the aqueous scission of the molybdenum–oxygen bond in MoO2(OH)-OMoO2OH (a molecular model for MoO3) by HF in the presence of H3O⁺ (explicit solvation by 3 extra waters, 1 molar etchant in preassociated form, bond from metal to entering group formed first) was studied in ωB97M-V/SMD//B3LYP-D4 (remark: this method missed its lab check; rough, as its top isn't a saddle; B3LYP-D4 and ωB97M-V disagree, so the saddle may be misplaced; the metal has fewer neighbors than in many solids, so may react far more easily than its film; the metal may hold too few waters; ωB97M-V's barriers on metals are below measured ones; forms with a further bridge, which can be much lower, were left out), where its activation free energy at 25 °C (largest rise from the reactants or any earlier minimum) equals 37.2 kJ mol⁻¹ and its log10 of the Eyring rate constant per bond (s⁻¹) at 25 °C and 1 M preassociated etchant equals 6.3.
Within ωB97M-V/SMD//B3LYP-D4, Si-O bond scission in Si(OSiH3)2(CH3)-OSiH3 (low-k SiCOH cluster model) by aqueous F⁻ in the presence of NH4⁺ (associative reaction path, 1 M etchant as a preformed complex, 3 added explicit waters) (remark: this method missed its lab check) is found to have an activation free energy at 25 °C (largest rise from the reactants or any earlier minimum) of 76.0 kJ mol⁻¹ and a log10 of the Eyring rate constant per bond (s⁻¹) at 25 °C and 1 M preassociated etchant of -0.5.
Within LC-ωPBE-D3(BJ)/SMD//B3LYP-D4, Si-O bond breaking by H2O, with assistance from H3PO4, in the water-solvated Si(OH)2F-OSi(OH)3 cluster model of SiO2 (3 extra explicit H2O, [etchant] = 1 M, associative pathway) (remark: this method missed its lab check) is found to have an activation free energy at 25 °C (largest rise from the reactants or any earlier minimum) of 50.9 kJ mol⁻¹ and a log10(k_Eyring/s⁻¹) per bond at 25 °C with 1 mol/L etchant of 3.9.
Within PBE0-D3(BJ)/SMD//B3LYP-D4, the aqueous cleavage of the Nb-N bond of NbO(OH)2-NHNbO(OH)2 (a cluster model of the oxidised surface of a nitride of Nb) by H3PO4 (3 further explicit waters, etchant at 1 mol/L, a path on which the metal first binds the new group) (remark: this method missed its lab check; another path, with a much lower barrier, may be taken instead; the metal has fewer neighbors than in many solids, so may react far more easily than its film; the metal may hold too few waters; ωB97M-V's barriers on metals are below measured ones; forms with a further bridge, which can be much lower, were left out) is found to have an activation free energy at 25 °C (largest rise from the reactants or any earlier minimum) of 30.1 kJ mol⁻¹ and a log10(k_Eyring/s⁻¹) per bond at 25 °C with 1 mol/L etchant of 7.5.
the aqueous cleavage of the Si-Si bond of Si(OH)-Si at a corner of a ten-atom cage cut from silicon and capped with H, as on a (111) face (a cluster model of silicon) by water (alt. to lowest path found, direct mechanism with no adduct intermediate, pure H₂O, 3 additional explicit H₂O) was studied in PBE0-D3(BJ)/SMD//B3LYP-D4 (remark: this method missed its lab check), where its activation free energy at 25 °C (largest rise from the reactants or any earlier minimum) equals 101.2 kJ mol⁻¹.
the aqueous cleavage of the Si-H bond of Si(GeH3)3-H (a cluster model of SiGe) by OH⁻ (3 further explicit waters, etchant at 1 mol/L, associative path) was studied in PBE0-D3(BJ)/SMD//B3LYP-D4 (remark: this method missed its lab check), where its activation free energy at 25 °C (largest rise from the reactants or any earlier minimum) equals 78.2 kJ mol⁻¹ and its log10(k_Eyring/s⁻¹) per bond at 25 °C with 1 mol/L etchant equals -0.9.
Zr-O bond breaking by HF(aq) in ZrO2 modeled as a Zr(OH)3-OZr(OH)3 cluster (3 additional explicit waters, etchant concentration 1 mol/L, via initial coordination of the entering group to the metal) was studied in ωB97M-V/SMD//B3LYP-D4 (remark: this method missed its lab check; the metal has fewer neighbors than in many solids, so may react far more easily than its film; the metal may hold too few waters; ωB97M-V's barriers on metals are below measured ones; forms with a further bridge, which can be much lower, were left out), where its activation free energy at 25 °C (largest rise from the reactants or any earlier minimum) equals 55.1 kJ mol⁻¹ and its log10(k_Eyring/s⁻¹) per bond at 25 °C with 1 mol/L etchant equals 3.1.
Within LC-ωPBE-D3(BJ)/SMD//B3LYP-D4, the aqueous cleavage of the Ge-H bond of GeH(GeH3)2-H (a cluster model of germanium) by HF with HCl (3 more waters included explicitly, 1 mol dm⁻³ etchant with its components already associated, proceeds directly with no adduct) (remark: this method missed its lab check; ωB97M-V's barriers for Ge and SiGe are far above those from measured etch rates) is found to have an activation free energy at 25 °C (largest rise from the reactants or any earlier minimum) of 126.5 kJ mol⁻¹ and a log10 of the Eyring rate constant per bond (s⁻¹) at 25 °C and 1 M preassociated etchant of -9.4.
the aqueous reaction Si(NH2)2F-NH2 + OH⁻ (Si–N scission, SiN_x cluster model) (3 extra explicit H2O, [etchant] = 1 M, associative pathway) was studied in DLPNO-CCSD(T)/CBS//B3LYP-D4 plus ωB97M-V/SMD solvation (remark: this method missed its lab check; ωB97M-V's Si-N barriers are far below those from measured etch rates), where its activation free energy at 25 °C (largest rise from the reactants or any earlier minimum) equals 67.0 kJ mol⁻¹ and its log10(k_Eyring/s⁻¹) per bond at 25 °C with 1 mol/L etchant equals 1.1.
Within r2SCAN-D4/SMD//B3LYP-D4, the aqueous cleavage of the Sn-O bond of Sn(CH3)(OH)2-OSn(OH)2CH3 (a cluster model of a tin-oxo resist) by HO2⁻ (keeping its O-O bond) (3 further explicit waters, etchant at 1 mol/L, a path on which the metal first binds the new group) (remark: this method missed its lab check; rough, as its top isn't a saddle; the metal has fewer neighbors than in many solids, so may react far more easily than its film; the metal may hold too few waters; ωB97M-V's barriers on metals are below measured ones; forms with a further bridge, which can be much lower, were left out) is found to have an activation free energy at 25 °C (largest rise from the reactants or any earlier minimum) of 36.4 kJ mol⁻¹ and a log10(k_Eyring/s⁻¹) per bond at 25 °C with 1 mol/L etchant of 6.4.
HF2⁻-induced Si–Si cleavage of Si(OH)3-SiH3 in water (cluster model for Si) (1 M etchant, 4 more waters treated explicitly, associative channel, distinct from the lowest-lying path found) was studied in ωB97M-V/SMD//B3LYP-D4 (remark: this method missed its lab check), where its activation free energy at 25 °C (largest rise from the reactants or any earlier minimum) equals 53.8 kJ mol⁻¹.
Within LC-ωPBE-D3(BJ)/SMD//B3LYP-D4, the aqueous cleavage of the Si-O bond of SiH2(OSiH3)-OSiH3 (a cluster model of hydrogen silsesquioxane) by water (helped by H3PO4) (3 extra explicit H2O, [etchant] = 1 M, associative pathway) (remark: this method missed its lab check) is found to have an activation free energy at 25 °C (largest rise from the reactants or any earlier minimum) of 71.9 kJ mol⁻¹ and a log10(k_Eyring/s⁻¹) per bond at 25 °C with 1 mol/L etchant of 0.2.
Within LC-ωPBE-D3(BJ)/SMD//B3LYP-D4, OH⁻-induced Si–O scission of SiF3-OSi(NH2)3 (SiON cluster model) in water (3 extra explicit H2O, [etchant] = 1 M, associative pathway) (remark: this method missed its lab check) is found to have an activation free energy at 25 °C (largest rise from the reactants or any earlier minimum) of 56.0 kJ mol⁻¹ and a log10(k_Eyring/s⁻¹) per bond at 25 °C with 1 mol/L etchant of 3.0.
Within DLPNO-CCSD(T)/CBS//B3LYP-D4 plus ωB97M-V/SMD solvation, the aqueous cleavage of the Al-F bond of [AlF(H2O)4-F]⁺ by F⁻ (3 further explicit waters, etchant at 1 mol/L, a path on which the metal first binds the new group) (remark: this method missed its lab check; ωB97M-V's barriers on metals are below measured ones) is found to have an activation free energy at 25 °C (largest rise from the reactants or any earlier minimum) of 68.2 kJ mol⁻¹ and a log10(k_Eyring/s⁻¹) per bond at 25 °C with 1 mol/L etchant of 0.8.
the aqueous cleavage of the Si-Si bond of SiH2(OH)-SiH2BH3⁻ (a cluster model of boron-doped silicon) by OH⁻ (3 extra explicit H2O, [etchant] = 1 M, associative pathway) was studied in ωB97M-V/C-PCM//B3LYP-D4 (remark: this method missed its lab check; continuum solvation is poor at so high a charge; B3LYP-D4 and ωB97M-V disagree, so the saddle may be misplaced), where its activation free energy at 25 °C (largest rise from the reactants or any earlier minimum) equals 91.3 kJ mol⁻¹ and its log10(k_Eyring/s⁻¹) per bond at 25 °C with 1 mol/L etchant equals -3.2.
Within r2SCAN-D4/SMD//B3LYP-D4, Ge–Si bond oxidation in Ge(SiH3)F2-SiH3 (SiGe cluster model) by aqueous H2O2 (extra explicit H2O: 3, etchant: 1 mol/L, reaction type: multistep oxidation) (remark: this method missed its lab check; ωB97M-V's barriers for Ge and SiGe are far above those from measured etch rates) is found to have an activation free energy at 25 °C (largest rise from the reactants or any earlier minimum) of 49.5 kJ mol⁻¹ and a log10(k_Eyring/s⁻¹) per bond at 25 °C with 1 mol/L etchant of 4.1.
the aqueous cleavage of the Si-B bond of Si(OH)3-BH3⁻ (a cluster model of boron-doped silicon) by HF (direct reaction in 1 M etchant without forming an adduct, 3 extra explicit solvent waters) was studied in DLPNO-CCSD(T)/CBS//B3LYP-D4 plus ωB97M-V/SMD solvation (remark: this method missed its lab check), where its activation free energy at 25 °C (largest rise from the reactants or any earlier minimum) equals 79.6 kJ mol⁻¹ and its log10(k_Eyring/s⁻¹) per bond at 25 °C with 1 mol/L etchant equals -1.2.
Within ωB97M-V/SMD//B3LYP-D4, the aqueous oxidation of the Ga-As bond of Ga(OH)2(H2O)-AsH2 (a cluster model of GaAs) by HO2⁻ (3 further explicit waters, etchant at 1 mol/L, multistep oxidation) (remark: this method missed its lab check; leaves out a competing branch in which the oxidant splits; B3LYP-D4 and ωB97M-V disagree, so the saddle may be misplaced; probably too high, as this functional overestimates saddles with a long O-O bond; the metal has fewer neighbors than in many solids, so may react far more easily than its film; the metal may hold too few waters; ωB97M-V's barriers on metals are below measured ones) is found to have an activation free energy at 25 °C (largest rise from the reactants or any earlier minimum) of 101.5 kJ mol⁻¹ and a log10(k_Eyring/s⁻¹) per bond at 25 °C with 1 mol/L etchant of -5.0.
Within r2SCAN-D4/SMD//B3LYP-D4, the aqueous oxidation of the Si-Si bond of Si(SiH3)2(OH)-SiH3 (a cluster model of silicon) by HO2⁻ (no further explicit waters, etchant at 1 mol/L, an alternative to the lowest path found, multistep oxidation) (remark: this method missed its lab check; rough, as a constrained structure stands in for a saddle; with so few waters the separated reactants lie too high, so the etchant seems too reactive) is found to have an activation free energy at 25 °C (largest rise from the reactants or any earlier minimum) of 50.2 kJ mol⁻¹.
Within ωB97M-V/C-PCM//B3LYP-D4, Si–Ge bond cleavage in SiH(GeH3)(OH)-GeH3 (a cluster model of SiGe) by OH⁻ in aqueous solution (3 extra explicit H2O, [etchant] = 1 M, associative pathway) (remark: this method missed its lab check; ωB97M-V's barriers for Ge and SiGe are far above those from measured etch rates) is found to have an activation free energy at 25 °C (largest rise from the reactants or any earlier minimum) of 49.3 kJ mol⁻¹ and a log10(k_Eyring/s⁻¹) per bond at 25 °C with 1 mol/L etchant of 4.2.
the aqueous cleavage of the Si-C bond of Si(OH)3-CH2SiH3 (a cluster model of SiC or SiCO) by HF with H3O⁺ (direct reaction with 1 molar preassociated etchant, no adduct formed, 3 added explicit waters, not the lowest path identified) was studied in r2SCAN-D4/SMD//B3LYP-D4 (remark: this method missed its lab check), where its activation free energy at 25 °C (largest rise from the reactants or any earlier minimum) equals 134.8 kJ mol⁻¹.
the aqueous cleavage of the Si-Si bond of SiH2F-SiH3 (a cluster model of silicon) by F⁻ (3 further explicit waters, etchant at 1 mol/L, associative path) was studied in r2SCAN-D4/SMD//B3LYP-D4 (remark: this method missed its lab check; rough, as its top isn't a saddle), where its activation free energy at 25 °C (largest rise from the reactants or any earlier minimum) equals 69.2 kJ mol⁻¹ and its log10(k_Eyring/s⁻¹) per bond at 25 °C with 1 mol/L etchant equals 0.7.
the Si–C bond-breaking reaction between H2O and the organosilicate low-k model compound Si(OSiH3)(OH)2-CH3 in the aqueous phase (3 further explicit waters, in pure water, a second alternative to the lowest path found, dissociative path) was studied in LC-ωPBE-D3(BJ)/SMD//B3LYP-D4 (remark: this method missed its lab check; rough, as a constrained structure stands in for a saddle), where its activation free energy at 25 °C (largest rise from the reactants or any earlier minimum) equals 207.8 kJ mol⁻¹.
the aqueous scission of the silicon–oxygen bond in Si(OSiH3)F2-OSiH3 (a molecular model for SiO2) by HF in the presence of H3O⁺ (associative reaction path, 1 M etchant as a preformed complex, 3 added explicit waters) was studied in r2SCAN-D4/SMD//B3LYP-D4 (remark: this method missed its lab check), where its activation free energy at 25 °C (largest rise from the reactants or any earlier minimum) equals 50.1 kJ mol⁻¹ and its log10 of the Eyring rate constant per bond (s⁻¹) at 25 °C and 1 M preassociated etchant equals 4.0.